- the aqueous oxidation of the Si-Si bond of Si(OH)3-SiH2PH2 (a cluster model of phosphorus-doped silicon) by H2O2, 3 further explicit waters, etchant at 1 mol/L, multistep oxidation: LC-ωPBE-D3(BJ)/SMD//B3LYP-D4 (remark: this method missed its lab check) Gibbs energy of the reactant complex relative to the separated reactants (25 °C) 28.0 kJ/mol, Gibbs energy of the first transition state relative to the separated reactants (Si-O forms and H transfer, 25 °C) 76.4 kJ/mol, Gibbs energy of the first intermediate relative to the separated reactants (adduct, 25 °C) 77.6 kJ/mol, Gibbs energy of the second intermediate relative to the separated reactants (adduct, 25 °C) 62.9 kJ/mol, Gibbs energy of the third transition state relative to the separated reactants (Si-O forms, Si-Si breaks, O-O breaks and 2 H transfers, 25 °C) 126.9 kJ/mol, Gibbs energy of the product complex relative to the separated reactants (25 °C) -523.8 kJ/mol
- aqueous cleavage of the Si-Si bond of SiF3-SiH2PH2 (a cluster model of phosphorus-doped silicon) by HF, 3 extra explicit H2O, [etchant] = 1 M, associative pathway: DLPNO-CCSD(T)/CBS//B3LYP-D4 plus ωB97M-V/SMD solvation (remark: this method missed its lab check) Gibbs energy of the reactant complex relative to the separated reactants (25 °C) 34.0 kJ/mol, Gibbs energy of the first transition state relative to the separated reactants (Si-F forms, Si-O forms and H transfer, 25 °C) 63.6 kJ/mol, Gibbs energy of the intermediate relative to the separated reactants (adduct, 25 °C) 49.5 kJ/mol, Gibbs energy of the second transition state relative to the separated reactants (Si-Si breaks and H transfer, 25 °C) 119.8 kJ/mol, Gibbs energy of the product complex relative to the separated reactants (25 °C) -91.9 kJ/mol
- the aqueous cleavage of the Si-Ge bond of SiH(GeH3)2-GeH3 (a cluster model of SiGe) by water (helped by H3PO4), 3 further explicit waters, etchant at 1 mol/L, direct path with no adduct: ωB97M-V/C-PCM//B3LYP-D4 (remark: this method missed its lab check) Gibbs energy of the reactant complex relative to the separated reactants (25 °C) 40.8 kJ/mol, Gibbs energy of the first transition state relative to the separated reactants (Si-O forms, Si-Ge breaks and 2 H transfers, 25 °C) 139.5 kJ/mol, Gibbs energy of the intermediate relative to the separated reactants (with the bond broken and a new group on the center, 25 °C) 138.6 kJ/mol, Gibbs energy of the second transition state relative to the separated reactants (3 H transfers, 25 °C) 136.9 kJ/mol, Gibbs energy of the product complex relative to the separated reactants (25 °C) 8.9 kJ/mol
- Ge(SiH3)(OH)F-SiH3 + H2O2 reaction in water (Ge–Si bond oxidation, cluster model of SiGe), 3 more waters included explicitly, 1 mol dm⁻³ etchant, oxidation proceeds stepwise: ωB97M-V/SMD//B3LYP-D4 (remark: this method missed its lab check) Gibbs energy of the reactant complex relative to the separated reactants (25 °C) 19.9 kJ/mol, Gibbs energy of the first intermediate relative to the separated reactants (with the bond whole, 25 °C) 64.6 kJ/mol, Gibbs energy of the second intermediate relative to the separated reactants (with the bond broken and nothing in its place, 25 °C) 20.6 kJ/mol, Gibbs energy of the third transition state relative to the separated reactants (Ge-O forms, O-O breaks and 3 H transfers, 25 °C) 66.4 kJ/mol, Gibbs energy of the product complex relative to the separated reactants (25 °C) -434.7 kJ/mol
- the aqueous cleavage of the Si-O bond of Si(OH)2F-OSi(OH)3 (a cluster model of SiO2) by F⁻, 4 further explicit waters, etchant at 1 mol/L, associative path: LC-ωPBE-D3(BJ)/SMD//B3LYP-D4 (remark: this method missed its lab check) Gibbs energy of the reactant complex relative to the separated reactants (25 °C) -10.4 kJ/mol, Gibbs energy of the first transition state relative to the separated reactants (Si-F forms, 25 °C) 19.7 kJ/mol, Gibbs energy of the intermediate relative to the separated reactants (adduct, 25 °C) -7.3 kJ/mol, Gibbs energy of the second transition state relative to the separated reactants (Si-O breaks, 25 °C) 56.4 kJ/mol, Gibbs energy of the product complex relative to the separated reactants (25 °C) 4.4 kJ/mol
- breaking of the Ge-H bond of GeH3-H by OH⁻ ions accompanied by N(CH3)4⁺ in aqueous solution, explicit solvation by 3 extra waters, 1 molar etchant in preassociated form, associative channel: ωB97M-V/C-PCM//B3LYP-D4 (remark: this method missed its lab check) Gibbs energy of the reactant complex relative to the separated reactants (25 °C) 29.4 kJ/mol, Gibbs energy of the first intermediate relative to the separated reactants (adduct, 25 °C) 107.6 kJ/mol, Gibbs energy of the second intermediate relative to the separated reactants (with the bond broken and a new group on the center, 25 °C) 99.2 kJ/mol, Gibbs energy of the product complex relative to the separated reactants (25 °C) 9.7 kJ/mol
- aqueous-phase Si-H cleavage reaction between HF and the SiH(GeH3)(OH)-H cluster representing SiGe, 3 extra explicit H2O, [etchant] = 1 M, associative pathway: LC-ωPBE-D3(BJ)/SMD//B3LYP-D4 (remark: this method missed its lab check) Gibbs energy of the reactant complex relative to the separated reactants (25 °C) 21.4 kJ/mol, Gibbs energy of the intermediate relative to the separated reactants (adduct, 25 °C) 55.4 kJ/mol, Gibbs energy of the second transition state relative to the separated reactants (Si-H breaks and H transfer, 25 °C) 70.3 kJ/mol, Gibbs energy of the product complex relative to the separated reactants (25 °C) -66.9 kJ/mol
- the aqueous cleavage of the Si-C bond of Si(OH)F2-CH3 (a cluster model of a low-k organosilicate) by water (helped by NH3), 3 further explicit waters, etchant at 1 mol/L, associative path: ωB97M-V/SMD//B3LYP-D4 (remark: this method missed its lab check) Gibbs energy of the reactant complex relative to the separated reactants (25 °C) 10.6 kJ/mol, Gibbs energy of the first transition state relative to the separated reactants (Si-O forms and H transfer, 25 °C) 46.4 kJ/mol, Gibbs energy of the intermediate relative to the separated reactants (adduct, 25 °C) 6.4 kJ/mol, Gibbs energy of the second transition state relative to the separated reactants (Si-C breaks and H transfer, 25 °C) 147.9 kJ/mol, Gibbs energy of the product complex relative to the separated reactants (25 °C) -78.2 kJ/mol
- rupture of the silicon–silicon bond in a SiH2(SiH3)-SiH3 cluster representing silicon by HF together with acetic acid in aqueous medium, explicit solvation by 3 extra waters, 1 molar etchant in preassociated form, associative channel: ωB97M-V/C-PCM//B3LYP-D4 (remark: this method missed its lab check) Gibbs energy of the reactant complex relative to the separated reactants (25 °C) 37.3 kJ/mol
- cleavage of the SiH-Si back bond (the Si-Si bond) by aqueous HF2⁻ and NH4⁺ at a corner of a ten-atom Si cluster capped with H, representing a Si(111) face, explicit solvation by 3 extra waters, 1 molar etchant in preassociated form, associative channel: PBE0-D3(BJ)/SMD//B3LYP-D4 (remark: this method missed its lab check) Gibbs energy of the reactant complex relative to the separated reactants (25 °C) 26.3 kJ/mol, Gibbs energy of the first transition state relative to the separated reactants (Si-F forms and 2 H transfers, 25 °C) 77.1 kJ/mol, Gibbs energy of the first intermediate relative to the separated reactants (adduct, 25 °C) 70.8 kJ/mol, Gibbs energy of the second intermediate relative to the separated reactants (with the bond broken and a new group on the center, 25 °C) 108.5 kJ/mol, Gibbs energy of the third transition state relative to the separated reactants (2 H transfers, 25 °C) 117.4 kJ/mol, Gibbs energy of the product complex relative to the separated reactants (25 °C) -7.9 kJ/mol
- H3O⁺-assisted cleavage of the Ti–O bond by HF in water for the Ti(OH)3-OTi(OH)3 cluster model of TiO2, 1 M pre-complexed etchant, +3 explicit H2O, new metal-ligand bond forms first: ωB97M-V/C-PCM//B3LYP-D4 (remark: this method missed its lab check; includes the metal's uptake of water; the metal may hold too few waters; forms with a further bridge, which can be much lower, were left out) Gibbs energy of the reactant complex relative to the separated reactants (25 °C) -57.4 kJ/mol, Gibbs energy of the first transition state relative to the separated reactants (Ti-F forms and H transfer, 25 °C) -45.4 kJ/mol, Gibbs energy of the intermediate relative to the separated reactants (with the bond whole and a new group other than water on the metal, 25 °C) -107.6 kJ/mol, Gibbs energy of the product complex relative to the separated reactants (25 °C) -66.1 kJ/mol
- HF2⁻-mediated Si–O bond scission in the SiO2 model cluster Si(OH)2F-OSi(OH)3 in water, 1 extra explicit H2O, etchant concentration 1 mol/L, stepwise via adduct: r2SCAN-D4/SMD//B3LYP-D4 (remark: this method missed its lab check; with so few waters the separated reactants lie too high, so the etchant seems too reactive) Gibbs energy of the reactant complex relative to the separated reactants (25 °C) -19.6 kJ/mol, Gibbs energy of the first transition state relative to the separated reactants (Si-F forms, 25 °C) 8.6 kJ/mol, Gibbs energy of the intermediate relative to the separated reactants (adduct, 25 °C) -5.7 kJ/mol, Gibbs energy of the second transition state relative to the separated reactants (Si-O breaks and H transfer, 25 °C) 18.6 kJ/mol, Gibbs energy of the product complex relative to the separated reactants (25 °C) -26.5 kJ/mol
- aqueous oxidation of the Si-H bond of Si-H on the dimer of a nine-atom cage cut from Si(100) and capped with H (a cluster model of silicon) by H2O2 with HF, 3 extra explicit H2O, preassociated etchant at 1 mol/L, concerted oxidation: LC-ωPBE-D3(BJ)/SMD//B3LYP-D4 (remark: this method missed its lab check) Gibbs energy of the reactant complex relative to the separated reactants (25 °C) 17.2 kJ/mol, Gibbs energy of the transition state relative to the separated reactants (Si-O forms, H-O forms, Si-H breaks, O-O breaks and 4 H transfers, 25 °C) 158.8 kJ/mol, Gibbs energy of the product complex relative to the separated reactants (25 °C) -386.4 kJ/mol
- OH⁻-mediated Si–N bond scission in the SiCN model cluster SiF3-N(CH3)2 in water, 3 extra explicit H2O, [etchant] = 1 M, associative pathway: r2SCAN-D4/SMD//B3LYP-D4 (remark: this method missed its lab check) Gibbs energy of the reactant complex relative to the separated reactants (25 °C) 32.0 kJ/mol, Gibbs energy of the first transition state relative to the separated reactants (Si-O forms and H transfer, 25 °C) 40.7 kJ/mol, Gibbs energy of the first intermediate relative to the separated reactants (adduct, 25 °C) -51.3 kJ/mol, Gibbs energy of the second transition state relative to the separated reactants (H transfer, 25 °C) -49.3 kJ/mol, Gibbs energy of the second intermediate relative to the separated reactants (adduct, 25 °C) -64.4 kJ/mol, Gibbs energy of the third transition state relative to the separated reactants (2 H transfers, 25 °C) -62.5 kJ/mol
- the aqueous cleavage of the Si-Si bond of SiHF-Si on an edge of a ten-atom cage cut from silicon and capped with H, as on a (100) face (a cluster model of silicon) by F⁻ with NH4⁺, 3 further explicit waters, etchant at 1 mol/L, its parts already together, associative path: LC-ωPBE-D3(BJ)/SMD//B3LYP-D4 (remark: this method missed its lab check) Gibbs energy of the reactant complex relative to the separated reactants (25 °C) 10.6 kJ/mol, Gibbs energy of the first intermediate relative to the separated reactants (adduct, 25 °C) 7.6 kJ/mol, Gibbs energy of the second intermediate relative to the separated reactants (with the bond broken and a new group on the center, 25 °C) 76.6 kJ/mol, Gibbs energy of the third intermediate relative to the separated reactants (with the bond broken and a new group on the center, 25 °C) 76.3 kJ/mol, Gibbs energy of the fourth transition state relative to the separated reactants (H transfer, 25 °C) 74.7 kJ/mol, Gibbs energy of the product complex relative to the separated reactants (25 °C) -65.1 kJ/mol
- aqueous cleavage of the Ge-Ge bond of GeH2-Ge on an edge of a ten-atom cage cut from germanium and capped with H, as on a (100) face (a cluster model of germanium) by water, 3 additional explicit water molecules, pure water, direct pathway without an adduct: ωB97M-V/SMD//B3LYP-D4 (remark: this method missed its lab check) Gibbs energy of the reactant complex relative to the separated reactants (25 °C) 16.5 kJ/mol, Gibbs energy of the first intermediate relative to the separated reactants (with the bond broken and a new group on the center, 25 °C) 153.1 kJ/mol, Gibbs energy of the second intermediate relative to the separated reactants (with the bond broken and a new group on the center, 25 °C) 145.4 kJ/mol, Gibbs energy of the third transition state relative to the separated reactants (H transfer, 25 °C) 149.4 kJ/mol, Gibbs energy of the product complex relative to the separated reactants (25 °C) 51.0 kJ/mol
- breaking of the Si-O bond in a cluster model of SiO2, SiF3-OSi(OH)3, on reaction with F⁻ in the aqueous phase, 6 extra explicit H2O, [etchant] = 1 M, associative pathway: LC-ωPBE-D3(BJ)/SMD//B3LYP-D4 (remark: this method missed its lab check) Gibbs energy of the reactant complex relative to the separated reactants (25 °C) 0.7 kJ/mol, Gibbs energy of the first transition state relative to the separated reactants (Si-F forms, 25 °C) 3.2 kJ/mol, Gibbs energy of the first intermediate relative to the separated reactants (adduct, 25 °C) -45.1 kJ/mol, Gibbs energy of the second transition state relative to the separated reactants (Si-O forms, 25 °C) -22.2 kJ/mol, Gibbs energy of the second intermediate relative to the separated reactants (adduct, 25 °C) -45.8 kJ/mol, Gibbs energy of the third intermediate relative to the separated reactants (adduct, 25 °C) -24.9 kJ/mol
- attack of water on silicon (modeled by the Si(SiH3)2(OH)-H cluster), aided by NH3(aq), with rupture of the Si–H bond, 3 extra explicit H2O, [etchant] = 1 M, associative pathway: LC-ωPBE-D3(BJ)/SMD//B3LYP-D4 (remark: this method missed its lab check) Gibbs energy of the reactant complex relative to the separated reactants (25 °C) 16.1 kJ/mol, Gibbs energy of the first transition state relative to the separated reactants (Si-O forms and H transfer, 25 °C) 43.7 kJ/mol, Gibbs energy of the first intermediate relative to the separated reactants (adduct, 25 °C) 40.6 kJ/mol, Gibbs energy of the second intermediate relative to the separated reactants (with the bond broken and a new group on the center, 25 °C) 63.3 kJ/mol, Gibbs energy of the product complex relative to the separated reactants (25 °C) -47.9 kJ/mol
- oxidative attack of H2O2 on the Si–Si bond of the SiGe model cluster SiF3-Si(SiH3)2GeH3 in aqueous solution, 3 more waters included explicitly, 1 mol dm⁻³ etchant, oxidation proceeds stepwise: LC-ωPBE-D3(BJ)/SMD//B3LYP-D4 (remark: this method missed its lab check) Gibbs energy of the reactant complex relative to the separated reactants (25 °C) 30.3 kJ/mol, Gibbs energy of the first transition state relative to the separated reactants (Si-O forms and H transfer, 25 °C) 35.0 kJ/mol, Gibbs energy of the intermediate relative to the separated reactants (adduct, 25 °C) 29.1 kJ/mol, Gibbs energy of the second transition state relative to the separated reactants (Si-O forms, Si-Si breaks, O-O breaks and H transfer, 25 °C) 75.8 kJ/mol, Gibbs energy of the product complex relative to the separated reactants (25 °C) -483.0 kJ/mol
- Si–Ge bond oxidation reaction between SiH3-GeH3 (cluster representation of SiGe) and the aqueous H2O2/HCl system, 3 extra explicit H2O, preassociated etchant at 1 mol/L, concerted oxidation: PBE0-D3(BJ)/SMD//B3LYP-D4 (remark: this method missed its lab check) Gibbs energy of the reactant complex relative to the separated reactants (25 °C) 27.1 kJ/mol, Gibbs energy of the transition state relative to the separated reactants (Si-O forms, Ge-O forms, Si-Ge breaks, O-O breaks and 2 H transfers, 25 °C) 122.0 kJ/mol, Gibbs energy of the product complex relative to the separated reactants (25 °C) -394.9 kJ/mol
- aqueous cleavage of the Si-H bond of SiH(CH3)2-H (a cluster model of hydrogen-rich SiC or SiCO) by F⁻, 3 extra explicit H2O, [etchant] = 1 M, associative pathway: LC-ωPBE-D3(BJ)/SMD//B3LYP-D4 (remark: this method missed its lab check) Gibbs energy of the reactant complex relative to the separated reactants (25 °C) 32.6 kJ/mol, Gibbs energy of the first transition state relative to the separated reactants (Si-F forms, 25 °C) 93.8 kJ/mol, Gibbs energy of the second intermediate relative to the separated reactants (with the bond broken and a new group on the center, 25 °C) 105.6 kJ/mol, Gibbs energy of the third transition state relative to the separated reactants (H transfer, 25 °C) 111.8 kJ/mol, Gibbs energy of the product complex relative to the separated reactants (25 °C) 0.3 kJ/mol
- Cd(OH)(H2O)2–SH + H3O⁺(aq) (Cd–S acid hydrolysis, CdS cluster model), microsolvated by 3 additional H2O, c(etchant) = 1 mol/L, bond hydrolysis: PBE0-D3(BJ)/SMD//B3LYP-D4 (remark: this method missed its lab check; includes the metal's uptake of water; the metal may hold too few waters) Gibbs energy of the reactant complex relative to the separated reactants (25 °C) -42.1 kJ/mol, Gibbs energy of the transition state relative to the separated reactants (2 Cd-O bonds form and Cd-S breaks, 25 °C) 14.8 kJ/mol, Gibbs energy of the product complex relative to the separated reactants (25 °C) -1.2 kJ/mol
- the aqueous cleavage of the Zr-O bond of ZrF3-OSi(OH)3 (a cluster model of a silicate of Zr) by HCl, 3 further explicit waters, etchant at 1 mol/L, its parts already together, a path on which the metal first binds the new group: LC-ωPBE-D3(BJ)/SMD//B3LYP-D4 (remark: this method missed its lab check; includes the metal's uptake of water; the metal may hold too few waters; forms with a further bridge, which can be much lower, were left out) Gibbs energy of the reactant complex relative to the separated reactants (25 °C) -63.1 kJ/mol, Gibbs energy of the first transition state relative to the separated reactants (Zr-Cl forms, 25 °C) -20.6 kJ/mol, Gibbs energy of the first intermediate relative to the separated reactants (with the bond whole and a new group other than water on the metal, 25 °C) -51.1 kJ/mol, Gibbs energy of the second intermediate relative to the separated reactants (with the bond whole and a new group other than water on the metal, 25 °C) -63.3 kJ/mol, Gibbs energy of the third transition state relative to the separated reactants (Zr-O breaks, 25 °C) -37.4 kJ/mol, Gibbs energy of the product complex relative to the separated reactants (25 °C) -64.2 kJ/mol
- wet-etch step in which HF in water breaks the In-P bond of the InP cluster model In(OH)2(H2O)-PH2, explicit solvation by 6 further H2O, 1 mol dm⁻³ etchant, mechanism in which the metal first coordinates the new ligand: r2SCAN-D4/SMD//B3LYP-D4 (remark: this method missed its lab check; includes the metal's uptake of water; the metal may hold too few waters) Gibbs energy of the reactant complex relative to the separated reactants (25 °C) -44.0 kJ/mol, Gibbs energy of the first transition state relative to the separated reactants (H transfer, 25 °C) 20.4 kJ/mol, Gibbs energy of the first intermediate relative to the separated reactants (with the bond whole and no new group other than water on the metal, 25 °C) -13.3 kJ/mol, Gibbs energy of the second transition state relative to the separated reactants (In-F forms and In-O breaks, 25 °C) 11.2 kJ/mol, Gibbs energy of the second intermediate relative to the separated reactants (with the bond whole and a new group other than water on the metal, 25 °C) -25.0 kJ/mol, Gibbs energy of the product complex relative to the separated reactants (25 °C) -23.4 kJ/mol